Relaxed structures from a DFT study of Mg on Ga's site at the As core of the Frank partial of vacancy type in GaAs (F-43m)

They can include metastable forms and reference structures, such as a clean host or a free molecule. Learned potentials proposed many of the starting structures, and made any amorphous part.

The defect in the dipole's cell (As308Ga307Mg, charge +1), relaxed in r2SCAN:
616
Lattice="21.3215 -21.2769 -1.8854 20.0624 21.2769 1.9412 0 0 16.0337" pbc="T T T"
As 23.964 -11.873 0.048
Ga 26.284 -11.044 0.022
As 26.288 -8.586 0.03
Ga 21.697 -7.751 0.048
Ga 28.536 -7.622 -0.001
As 33.071 -7.478 0.027
Ga 7.858 -6.643 0.043
Ga 35.269 -6.271 0.049
As 21.708 -5.306 0.046
As 28.511 -5.213 0.018
Ga 24.01 -4.544 0.036
As 7.898 -4.175 0.032
Ga 30.555 -3.889 0.031
As 35.276 -3.742 0.049
Ga 10.261 -3.622 -0.034
Ga 3.336 -2.964 0.031
As 24.108 -2.11 0.032
Ga 29.548 -1.703 0.033
Ga 26.372 -1.227 0.017
As 3.474 -0.48 0.044
As 37.703 -0.356 0.049
As 19.094 -18.338 0.092
Ga 21.478 -17.575 0.095
As 21.577 -15.113 0.072
Ga 23.934 -14.336 0.057
Ga 16.941 -14.091 0.073
As 16.995 -11.623 0.062
Ga 19.341 -10.942 0.061
Ga 12.429 -10.398 0.076
As 19.374 -8.492 0.056
As 12.444 -7.943 0.086
Ga 14.814 -7.394 0.06
As 14.851 -4.964 0.065
Ga 17.196 -4.33 0.064
Ga 37.631 -2.853 0.055
As 17.261 -1.911 0.086
Ga 19.576 -1.173 0.068
Ga 12.63 -0.614 0.121
Ga 14.977 2.15 0.22
Mg 10.878 3.838 0.389
As 12.621 1.727 0.949
Ga 9.561 7.459 1.712
As 9.562 9.95 1.847
As 7.393 6.143 1.923
As 14.093 7.663 1.944
Ga 11.685 11.305 1.902
Ga 27.47 -14.301 2.007
As 27.476 -11.799 2.026
Ga 29.695 -10.65 1.972
As 29.765 -8.183 2.013
Ga 25.148 -7.768 2.036
Ga 31.892 -6.798 2.03
As 25.149 -5.317 2.039
Ga 27.41 -4.392 2.022
As 31.889 -4.285 2.035
As 4.484 -3.846 2.034
Ga 6.868 -3.189 2.042
Ga 34.051 -2.939 2.045
As 27.729 -1.961 2.027
Ga 23.012 -1.251 2.045
As 7.124 -0.688 2.04
As 34.063 -0.308 2.04
Ga 4.781 0.307 2.026
Ga 31.874 0.994 2.029
As 23.02 1.176 2.038
Ga 25.323 1.953 2.029
As 4.958 2.806 2.021
As 32.157 3.477 2.02
Ga 7.378 3.562 1.99
Ga 34.539 4.035 2.022
As 25.316 4.36 2.021
As 18.537 4.529 2.031
Ga 27.659 4.931 2.019
Ga 20.832 5.308 2.019
As 34.649 6.524 2.011
As 27.732 7.364 2.004
As 20.85 7.745 1.993
Ga 30.109 7.868 2.007
Ga 23.166 8.481 1.997
Ga 16.339 8.584 1.975
As 30.125 10.325 1.998
As 23.188 10.923 1.982
As 16.308 11.024 1.955
Ga 25.528 11.603 1.988
Ga 18.612 11.866 1.966
As 25.556 14.05 1.978
As 18.631 14.32 1.955
Ga 20.97 15.101 1.966
As 21.031 17.561 1.959
As 22.666 -18.405 2.103
Ga 17.926 -17.481 2.093
As 25.121 -15.147 2.059
As 18.055 -15 2.08
Ga 20.416 -14.27 2.076
As 20.473 -11.806 2.066
As 13.546 -11.33 2.07
Ga 22.809 -11.04 2.053
Ga 15.899 -10.715 2.073
As 22.836 -8.582 2.051
As 15.924 -8.267 2.073
As 8.955 -7.566 2.054
Ga 18.27 -7.623 2.065
Ga 11.305 -6.968 2.061
As 18.301 -5.187 2.066
As 11.315 -4.482 2.063
Ga 20.616 -4.457 2.057
Ga 13.723 -4.123 2.059
As 20.705 -2.021 2.056
As 13.708 -1.722 2.057
Ga 16.093 -1.085 2.07
Ga 38.94 0.458 2.051
As 16.281 1.308 2.065
Ga 18.55 2.102 2.051
Ga 13.952 5.284 2.221
As 11.562 4.807 2.821
As 12.793 1.492 3.426
As 10.829 6.961 3.728
Ga 12.906 8.3 3.929
As 12.892 10.723 3.933
As 15.145 14.251 3.945
As 17.494 17.598 3.949
As 19.955 20.877 3.95
Ga 26.275 -11.043 4.033
As 26.283 -8.584 4.04
As 12.447 -7.931 4.043
Ga 28.518 -7.596 4.013
As 33.067 -7.463 4.044
As 28.501 -5.195 4.03
Ga 30.554 -3.886 4.036
As 35.274 -3.736 4.049
Ga 3.338 -2.963 4.029
As 17.263 -1.911 4.05
Ga 29.547 -1.702 4.015
Ga 19.578 -1.169 4.046
Ga 26.376 -1.235 4.047
As 3.478 -0.479 4.004
Ga 1.144 0.399 3.998
As 30.536 0.497 4.038
Ga 35.353 0.517 4.035
As 26.408 1.146 4.048
Ga 21.897 2.022 4.036
Ga 15.115 2.115 4.008
As 35.61 3.051 4.031
Ga 3.733 3.654 3.992
As 28.743 4.117 4.042
As 21.931 4.455 4.026
Ga 31.128 4.481 4.037
Ga 24.237 5.196 4.037
As 31.213 6.94 4.017
Ga 33.575 7.486 4.019
As 24.282 7.625 3.999
As 17.452 7.782 3.993
Ga 26.62 8.278 3.986
Ga 19.748 8.591 4.002
As 26.644 10.712 3.986
As 19.75 11.036 3.977
Ga 29.017 11.251 3.999
Ga 15.132 11.777 3.955
Ga 22.077 11.796 3.984
As 22.112 14.25 3.973
Ga 24.463 14.961 3.983
Ga 17.462 15.13 3.957
Ga 19.86 18.399 3.958
As 19.094 -18.338 4.1
Ga 21.477 -17.577 4.102
As 21.576 -15.113 4.081
Ga 23.933 -14.336 4.065
Ga 16.941 -14.095 4.086
As 23.959 -11.873 4.058
As 16.996 -11.626 4.083
Ga 19.343 -10.943 4.074
Ga 12.437 -10.387 4.059
As 19.376 -8.492 4.073
Ga 21.701 -7.753 4.061
Ga 14.813 -7.372 4.079
Ga 7.855 -6.642 4.06
Ga 35.27 -6.262 4.057
As 21.711 -5.307 4.064
As 14.842 -4.937 4.081
Ga 24.016 -4.548 4.05
Ga 17.194 -4.33 4.068
As 7.891 -4.171 4.066
Ga 37.63 -2.849 4.062
As 24.109 -2.114 4.056
Ga 12.698 -0.827 4.1
As 37.701 -0.352 4.053
Ga 8.223 0.099 4.141
As 19.604 1.262 4.065
As 8.568 2.591 4.067
As 15.222 4.498 4.104
Ga 17.479 5.354 4.055
Ga 10.259 -3.652 4.166
Ga 11.059 2.998 4.345
As 10.337 -1.227 4.785
Ga 28.62 1.828 4.802
Ga 9.507 7.396 5.794
As 9.574 9.916 5.834
As 7.331 6.159 5.899
Ga 11.679 11.323 5.928
Ga 27.47 -14.3 6.044
As 27.478 -11.798 6.035
Ga 29.696 -10.646 5.961
As 29.766 -8.177 6.007
Ga 31.886 -6.777 6.04
Ga 27.417 -4.393 6.045
As 31.884 -4.267 6.046
As 4.46 -3.848 6.04
As 27.752 -1.962 6.046
As 34.124 -0.336 6.049
Ga 4.649 0.341 6.026
Ga 31.934 0.872 6.04
Ga 25.232 1.912 6.04
As 4.937 2.824 5.996
As 32.153 3.414 6.03
Ga 7.355 3.613 6.008
Ga 34.524 4.026 6.035
As 25.355 4.342 6.024
Ga 27.682 5.063 6.022
Ga 20.854 5.303 6.04
As 34.648 6.516 6.027
As 13.997 7.505 5.955
As 27.717 7.461 6.011
As 20.877 7.742 5.999
Ga 30.112 7.887 6.014
Ga 16.262 8.512 5.987
Ga 23.187 8.487 6.003
As 30.134 10.34 6.006
As 23.195 10.927 5.99
As 16.281 10.975 5.964
Ga 25.538 11.587 5.997
Ga 18.593 11.842 5.976
As 25.559 14.039 5.99
As 18.621 14.304 5.964
Ga 20.963 15.094 5.973
As 21.03 17.557 5.963
As 22.669 -18.403 6.109
Ga 17.926 -17.483 6.102
As 25.121 -15.143 6.073
As 18.058 -15.002 6.091
Ga 20.418 -14.27 6.086
As 20.476 -11.806 6.078
As 13.536 -11.303 6.079
Ga 22.812 -11.04 6.066
Ga 15.892 -10.703 6.088
As 22.84 -8.582 6.065
As 15.912 -8.249 6.094
Ga 25.152 -7.768 6.051
As 8.972 -7.571 6.061
Ga 18.262 -7.616 6.078
Ga 11.354 -7.086 6.074
As 25.155 -5.317 6.054
As 18.283 -5.18 6.082
As 11.406 -4.657 6.078
Ga 20.601 -4.455 6.067
Ga 13.749 -4.033 6.086
Ga 6.824 -3.17 6.064
Ga 34.066 -2.949 6.054
As 20.659 -2.019 6.071
As 13.88 -1.599 6.078
Ga 22.976 -1.258 6.056
Ga 16.227 -1.047 6.069
As 6.908 -0.637 6.083
Ga 38.947 0.457 6.059
As 22.951 1.169 6.051
As 16.159 1.356 6.074
Ga 18.471 2.114 6.054
As 18.561 4.539 6.067
Ga 14.028 5.061 6.13
As 12.074 3.49 6.551
As 10.364 -1.185 7.306
Ga 28.62 1.832 7.274
As 10.66 6.932 7.836
Ga 12.683 -0.511 7.913
Ga 12.837 8.208 7.943
As 12.871 10.664 7.934
Ga 28.541 -7.623 8.037
As 33.065 -7.457 8.048
As 28.515 -5.214 8.046
As 7.909 -4.165 8.045
Ga 10.269 -3.61 7.976
Ga 3.343 -2.955 8.045
Ga 26.371 -1.228 8.038
Ga 8.323 0.208 7.955
Ga 1.145 0.401 8.032
As 30.535 0.498 8.039
As 26.407 1.153 8.033
As 35.612 3.048 8.039
Ga 3.737 3.659 7.993
As 28.74 4.127 8.013
As 21.955 4.453 8.039
Ga 31.128 4.485 8.018
Ga 24.255 5.196 8.015
As 31.214 6.945 8.018
Ga 33.573 7.504 8.024
As 24.284 7.625 8.013
As 17.478 7.803 7.983
Ga 26.622 8.278 8.033
Ga 19.773 8.601 7.993
As 26.644 10.71 8.012
As 19.76 11.043 7.982
Ga 29.015 11.25 8.01
Ga 15.111 11.758 7.957
Ga 22.084 11.801 7.991
As 15.137 14.243 7.951
As 22.111 14.253 7.98
Ga 24.46 14.96 7.987
Ga 17.458 15.128 7.963
As 17.495 17.599 7.955
Ga 19.867 18.403 7.965
As 19.979 20.881 7.956
As 19.094 -18.339 8.107
Ga 21.477 -17.574 8.108
As 21.579 -15.112 8.091
Ga 23.936 -14.334 8.083
Ga 16.944 -14.09 8.094
As 23.966 -11.872 8.069
As 16.998 -11.621 8.089
Ga 26.286 -11.044 8.053
Ga 19.345 -10.94 8.082
Ga 12.433 -10.388 8.095
As 26.292 -8.587 8.053
As 19.376 -8.488 8.08
As 12.443 -7.927 8.107
Ga 21.7 -7.75 8.069
Ga 14.8 -7.333 8.099
Ga 7.866 -6.636 8.059
Ga 35.269 -6.263 8.068
As 21.708 -5.304 8.07
As 14.819 -4.88 8.119
Ga 24.011 -4.544 8.057
Ga 17.182 -4.31 8.087
Ga 30.556 -3.886 8.057
As 35.275 -3.737 8.066
Ga 37.631 -2.851 8.072
As 24.105 -2.11 8.056
As 17.232 -1.89 8.117
Ga 29.548 -1.701 8.058
Ga 19.557 -1.164 8.089
As 3.483 -0.47 8.054
As 37.702 -0.354 8.065
Ga 35.354 0.515 8.062
As 19.58 1.266 8.061
Ga 21.882 2.021 8.061
Ga 15.069 2.133 8.118
As 8.544 2.854 8.056
As 15.225 4.528 8.147
Ga 17.482 5.386 8.077
Ga 10.585 4.482 8.203
As 12.672 1.882 8.367
Ga 9.441 7.595 9.822
As 14.107 7.656 9.937
As 9.517 10.044 9.894
Ga 11.68 11.335 9.929
Ga 27.411 -4.39 10.046
As 4.497 -3.831 10.047
Ga 6.885 -3.168 10.047
As 27.73 -1.96 10.048
As 7.16 -0.65 10.03
Ga 4.79 0.317 10.033
Ga 31.876 0.994 10.046
Ga 25.311 1.956 10.049
As 4.915 2.821 10.018
As 32.157 3.479 10.038
Ga 7.286 3.636 10.014
Ga 34.54 4.036 10.04
As 25.315 4.363 10.043
Ga 27.658 4.933 10.039
Ga 20.878 5.314 10.043
As 7.333 6.2 9.958
As 34.651 6.525 10.029
As 27.734 7.367 10.023
As 20.868 7.752 10.01
Ga 30.111 7.872 10.025
Ga 23.18 8.489 10.014
Ga 16.356 8.593 9.979
As 30.13 10.331 10.016
As 23.197 10.932 9.999
As 16.31 11.031 9.966
Ga 25.536 11.611 10.005
Ga 18.618 11.872 9.981
As 25.564 14.058 9.994
As 18.634 14.326 9.971
Ga 20.975 15.107 9.982
As 21.036 17.567 9.974
As 22.656 -18.406 10.118
Ga 17.93 -17.485 10.111
As 25.117 -15.146 10.092
As 18.059 -15.004 10.098
Ga 20.419 -14.272 10.096
Ga 27.464 -14.295 10.082
As 20.476 -11.808 10.085
As 27.474 -11.796 10.067
As 13.547 -11.323 10.087
Ga 22.812 -11.043 10.075
Ga 15.895 -10.697 10.091
Ga 29.695 -10.651 10.06
As 22.839 -8.584 10.07
As 15.917 -8.24 10.092
As 29.766 -8.183 10.06
Ga 25.15 -7.769 10.059
Ga 18.267 -7.607 10.084
As 8.968 -7.548 10.07
Ga 11.316 -6.932 10.08
Ga 31.893 -6.797 10.063
As 25.152 -5.318 10.058
As 18.287 -5.169 10.089
As 11.316 -4.434 10.085
Ga 20.606 -4.447 10.076
As 31.89 -4.285 10.059
Ga 13.687 -3.912 10.097
Ga 34.052 -2.939 10.065
As 20.686 -2.01 10.08
As 13.603 -1.445 10.106
Ga 22.998 -1.246 10.064
Ga 16.048 -1.046 10.101
As 34.064 -0.308 10.057
Ga 38.94 0.457 10.067
As 23.002 1.181 10.063
As 16.224 1.34 10.087
Ga 18.512 2.112 10.075
As 18.595 4.538 10.059
Ga 14.06 5.266 10.143
As 11.597 4.807 10.489
As 10.848 6.899 11.672
Ga 12.904 8.287 11.915
As 12.891 10.714 11.937
Ga 28.515 -7.592 12.049
Ga 3.339 -2.963 12.043
Ga 29.548 -1.701 12.032
As 3.479 -0.479 12.01
Ga 1.143 0.397 12.009
As 8.399 2.61 12.044
As 35.613 3.05 12.048
Ga 3.715 3.657 12.017
As 31.215 6.944 12.034
Ga 33.577 7.49 12.036
As 24.285 7.629 12.02
As 17.471 7.81 12.003
Ga 26.624 8.285 12.006
Ga 19.766 8.608 12.014
As 26.652 10.721 12.004
As 19.76 11.05 11.992
Ga 29.026 11.265 12.016
Ga 15.131 11.775 11.968
Ga 22.086 11.807 12
As 15.145 14.25 11.959
As 22.121 14.261 11.989
Ga 24.474 14.973 11.999
Ga 17.462 15.13 11.973
As 17.495 17.599 11.964
Ga 19.861 18.4 11.973
As 19.956 20.877 11.962
As 19.097 -18.341 12.12
Ga 21.481 -17.58 12.127
As 21.576 -15.117 12.104
Ga 23.933 -14.342 12.098
Ga 16.941 -14.097 12.098
As 23.958 -11.877 12.082
As 16.997 -11.628 12.089
Ga 26.273 -11.045 12.069
Ga 19.343 -10.943 12.087
Ga 12.439 -10.376 12.075
As 26.281 -8.585 12.065
As 19.377 -8.492 12.083
As 12.445 -7.916 12.059
Ga 21.7 -7.752 12.075
As 33.076 -7.486 12.062
Ga 14.799 -7.315 12.083
Ga 7.857 -6.635 12.074
Ga 35.271 -6.271 12.076
As 21.71 -5.306 12.075
As 28.501 -5.192 12.055
As 14.812 -4.857 12.085
Ga 24.013 -4.545 12.064
Ga 17.177 -4.301 12.091
As 7.891 -4.162 12.078
Ga 30.555 -3.885 12.059
As 35.276 -3.742 12.066
Ga 37.631 -2.851 12.08
As 24.107 -2.111 12.067
As 17.224 -1.879 12.081
Ga 19.55 -1.154 12.068
Ga 26.373 -1.23 12.06
As 37.702 -0.354 12.07
As 30.538 0.497 12.054
Ga 35.355 0.516 12.053
As 26.409 1.151 12.061
As 19.561 1.277 12.099
Ga 21.868 2.026 12.06
Ga 15.14 2.182 12.069
Ga 10.752 3.273 12.108
As 28.744 4.121 12.06
As 21.931 4.459 12.065
Ga 31.13 4.484 12.055
As 15.273 4.556 12.088
Ga 24.239 5.199 12.065
Ga 17.524 5.391 12.056
Ga 10.255 -3.629 12.195
Ga 8.217 0.084 12.166
As 12.731 1.768 12.188
Ga 12.674 -0.654 12.329
Ga 28.622 1.83 12.814
As 10.324 -1.213 12.856
As 7.374 6.125 13.94
Ga 9.641 7.246 13.903
As 14.004 7.532 13.945
As 9.621 9.817 13.865
Ga 29.727 -10.692 13.974
As 29.776 -8.21 14.02
Ga 4.628 0.328 14.044
As 4.905 2.81 14.016
As 32.155 3.414 14.046
As 25.356 4.344 14.048
Ga 13.958 5.088 14.035
Ga 27.684 5.066 14.042
As 34.648 6.516 14.042
As 27.719 7.464 14.03
As 20.867 7.742 14.019
Ga 30.114 7.892 14.032
Ga 16.262 8.521 13.993
Ga 23.181 8.486 14.022
As 30.137 10.347 14.023
As 23.193 10.927 14.007
As 16.285 10.981 13.976
Ga 11.687 11.289 13.95
Ga 25.538 11.589 14.013
Ga 18.594 11.845 13.992
As 25.561 14.042 14.006
As 18.623 14.307 13.98
Ga 20.964 15.096 13.989
As 21.031 17.558 13.978
As 22.676 -18.407 14.137
Ga 17.927 -17.485 14.119
As 25.138 -15.152 14.096
As 18.054 -15.004 14.105
Ga 20.414 -14.272 14.103
Ga 27.502 -14.326 14.072
As 20.472 -11.808 14.092
As 27.492 -11.816 14.054
As 13.536 -11.304 14.091
Ga 22.806 -11.04 14.083
Ga 15.892 -10.707 14.087
As 22.836 -8.582 14.079
As 15.913 -8.254 14.075
Ga 25.146 -7.763 14.067
As 8.969 -7.57 14.078
Ga 18.262 -7.618 14.086
Ga 11.351 -7.084 14.093
Ga 31.891 -6.797 14.055
As 25.151 -5.313 14.068
As 18.285 -5.181 14.084
As 11.401 -4.655 14.099
Ga 20.601 -4.454 14.076
Ga 27.41 -4.382 14.06
As 31.889 -4.281 14.062
Ga 13.739 -4.018 14.134
As 4.445 -3.862 14.057
Ga 6.807 -3.193 14.075
Ga 34.067 -2.956 14.071
As 20.659 -2.019 14.075
As 27.75 -1.955 14.059
Ga 22.975 -1.257 14.066
Ga 16.201 -1.022 14.12
As 6.873 -0.675 14.081
As 34.125 -0.34 14.065
Ga 38.949 0.454 14.076
Ga 31.936 0.872 14.055
As 22.952 1.17 14.06
Ga 25.232 1.915 14.052
Ga 18.431 2.119 14.11
As 12.133 3.382 14.076
Ga 7.311 3.58 14.079
Ga 34.525 4.026 14.051
As 18.517 4.546 14.106
Ga 20.823 5.302 14.071
As 13.855 -1.581 14.227
As 16.101 1.384 14.171
Ga 28.622 1.831 15.286
As 10.317 -1.185 15.381
As 10.893 6.607 15.871
Ga 8.213 0.163 15.985
As 26.41 1.153 16.044
As 8.513 2.662 16.037
Ga 3.751 3.648 16.033
As 28.743 4.125 16.028
Ga 31.13 4.485 16.034
Ga 24.243 5.196 16.034
As 31.215 6.945 16.034
Ga 33.573 7.504 16.039
As 24.279 7.625 16.031
As 17.442 7.783 16.004
Ga 12.824 8.168 15.956
Ga 19.742 8.583 16.011
As 12.887 10.634 15.95
As 26.641 10.71 16.029
As 19.746 11.029 15.999
Ga 29.013 11.251 16.027
Ga 15.112 11.748 15.975
Ga 22.072 11.789 16.007
As 15.14 14.234 15.968
As 22.101 14.241 15.997
Ga 24.449 14.948 16.004
Ga 17.458 15.125 15.981
As 17.496 17.597 15.972
Ga 19.867 18.401 15.982
As 19.981 20.879 15.972
Ga 1.142 0.398 16.053
As 30.535 0.497 16.054
Ga 35.355 0.513 16.078
As 19.601 1.258 16.073
Ga 21.895 2.019 16.073
As 35.612 3.046 16.055
As 21.94 4.453 16.06
Ga 17.35 5.357 16.099
Ga 26.618 8.277 16.05
As 15.04 4.549 16.167
